Computed values

We ran DFT (r2SCAN) on a (101) slab of BeSiAsP (I2_12_12_1, no. 24) and found that its specific surface energy is 1.16 J m-2.

When a (310) slab of lithium indium sulfide LiIn5S8 (F-43m, no. 216) is calculated with DFT (r2SCAN), the specific surface energy is 0.47 J m-2.

When intermetallic CaCu3Ga2 (Cmmm, no. 65) is calculated with DFT (r2SCAN), the volume is 15.8 A^3/atom.

We ran DD-RSH-CAM on the scandium titanium oxide Sc4Ti3O12 (P-1, no. 2) and found that its calculated bandgap energy is 5.53 eV.